First-principles data

At the LAK on r2SCAN geometries level, Cd-doped Si3Ge (P-4m2, 6.25% of Ge sites substituted, 7.5×10²⁰ cm⁻³) (ordered-alloy model without spin-orbit coupling, periodic arrangement of neutral dopant atoms, undoped bulk r2SCAN cell dimensions) (remark: not checked against measurements; its carriers are neither clearly free nor bound; the valence band edge is ill-defined) shows a computed center of gravity of the minority-spin in-gap impurity band relative to the valence-band maximum of 0.18 eV, a computed lowest energy of the in-gap impurity band in the minority-spin channel with respect to the valence band edge of -0.05 eV, a computed energy from the top of the valence band to the top of the minority-spin impurity band within the bandgap of 0.45 eV, an occupied fraction of the minority-spin impurity band in the gap of 34 %, a Cd-projected weight of the in-gap impurity band (minority spin) of 17 % and a contribution from the neighbours of Cd to the impurity band in the band gap (minority spin) of 28 %.

According to LAK on r2SCAN geometries, 3C-SiC (F-43m) with O on 6.25% of the Si sites (3.0×10²¹ cm⁻³) (periodic array of neutral dopants, at the undoped r2SCAN lattice, site symmetry mm2, no spin-orbit coupling) (remark: not checked against measurements) has a computed center of gravity of the minority-spin in-gap impurity band relative to the valence-band maximum of 2.03 eV, a computed lowest energy of the in-gap impurity band in the minority-spin channel with respect to the valence band edge of 1.76 eV, a computed energy from the top of the valence band to the top of the minority-spin impurity band within the bandgap of 2.20 eV, an occupied fraction of the minority-spin impurity band in the gap of 0.0 %, an O-projected weight of the in-gap impurity band (minority spin) of 9 % and a contribution from the neighbours of O to the impurity band in the band gap (minority spin) of 46 %.

At the TASK on r2SCAN geometries level, GaAlAs2 (P-4m2) at a substitutional C doping level of 1.4×10²¹/cm³ (12.5% of Ga positions) (ordered-alloy model without spin-orbit coupling, periodic arrangement of neutral dopant atoms, undoped bulk r2SCAN cell dimensions) (remark: not checked against measurements; its carriers are neither clearly free nor bound) shows a computed center of gravity of the minority-spin in-gap impurity band relative to the valence-band maximum of 1.56 eV, a computed lowest energy of the in-gap impurity band in the minority-spin channel with respect to the valence band edge of 0.95 eV, a computed energy from the top of the valence band to the top of the minority-spin impurity band within the bandgap of 1.73 eV, an occupied fraction of the minority-spin impurity band in the gap of 14 %, a C-projected weight of the in-gap impurity band (minority spin) of 22 % and a contribution from the neighbours of C to the impurity band in the band gap (minority spin) of 38 %.